DFT results

formula  symmetry  method  result
Cs2Sr9S9  I4/mmm, No. 139  r2SCAN  mass density 3.36 g/cm3; cohesive energy 4.36 eV per atom
Cs3Co2O5  C2/m, No. 12  r2SCAN+U  mass density 4.76 g/cm3; formation energy ΔE_cp relative to the most competing phases 1 meV/atom
OsBr4  Cmmm, No. 65  r2SCAN  mass density 5.70 g/cm3; formation energy ΔE_cp relative to the most competing phases -96 meV/atom; cohesive energy 2.94 eV per atom
KNiVF5  C2/m  r2SCAN+rVV10  mass density 4.00 g/cm3; formation energy ΔE_cp relative to the most competing phases 132 meV/atom; cohesive energy 4.67 eV per atom
CeV4Si2N2  Cmmm, No. 65  PBE  mass density 6.01 g/cm3; cohesive energy 5.98 eV per atom; electronic density of states at the Fermi level N(E_F) 1.01 per eV per atom
TiPO3F3  R3  r2SCAN+rVV10  mass density 2.40 g/cm3; formation energy ΔE_cp relative to the most competing phases 28 meV/atom; cohesive energy 5.51 eV per atom
ScNbSe4  P2/m, No. 10  r2SCAN  mass density 5.08 g/cm3; formation energy ΔE_cp relative to the most competing phases 61 meV/atom; cohesive energy 4.70 eV per atom; electronic density of states at the Fermi level N(E_F) 0.14 per eV per atom
LiBiP2O7  C2, No. 5  r2SCAN  mass density 4.83 g/cm3; formation energy ΔE_cp relative to the most competing phases 47 meV/atom; cohesive energy 4.98 eV per atom
Cs2Be2(SO4)3  Cm, No. 8  r2SCAN  mass density 3.05 g/cm3; formation energy ΔE_cp relative to the most competing phases 44 meV/atom; cohesive energy 4.69 eV per atom
Sc3CoC4H  Immm, No. 71  PBE  mass density 4.48 g/cm3; formation energy ΔE_cp relative to the most competing phases 11 meV/atom; cohesive energy 6.12 eV per atom; electronic density of states at the Fermi level N(E_F) 0.24 per eV per atom
FeCr2Te4  C2/m, No. 12  PBE  mass density 6.98 g/cm3; formation energy ΔE_cp relative to the most competing phases 71 meV/atom; cohesive energy 3.37 eV per atom; electronic density of states at the Fermi level N(E_F) 0.61 per eV per atom
Ba2CuIrO6  I4/mmm, No. 139  r2SCAN  mass density 7.84 g/cm3; cohesive energy 5.01 eV per atom